## CaLa2Rh in R-3m
r2SCAN results
400–700 nm absorption cross section per volume of a sphere in water in the small-particle limit: 24 μm²/μm³
700–1350 nm absorption cross section per volume of a sphere in water in the small-particle limit: 8.0 μm²/μm³